Simulation summary

Compound; Case; Method; Remark; Result
diamond (carbon); substitutional Li, charge -2, spin 1/2, about C3v symmetry, nucleus: C with 4 C at 1.53 to 1.55 Å, 2.4 Å from the atom with the most spin, mean of 3 alike; HSE06; -; "¹³C Fermi contact term a 27.9 MHz; axial component b of the carbon-13 hyperfine tensor (A∥ = a + 2b) 4.18 MHz; net spin within the atom's Voronoi cell 0.031 electrons; s-orbital spin population in the atom's PAW sphere 0.004 electrons; PAW-sphere p spin population of the atom 0.020 electrons"
4H-silicon carbide; B-on-C substitution adjacent to a Ga-on-Si substitution, 4H polytype, charge -1, spin 1/2, on the hexagonal site of Si and the quasi-cubic site of C, about Cs symmetry, nucleus: C with 3 Si at 1.85 Å and 1 Ga at 1.98 Å, 3.31 Å from the atom with the most spin; r²SCAN on HSE06 geometries; in a test radical the isotropic part was over 25% off the all-electron value; "¹³C Fermi contact term a 9.29 MHz; axial component b of the carbon-13 hyperfine tensor (A∥ = a + 2b) 4.15 MHz"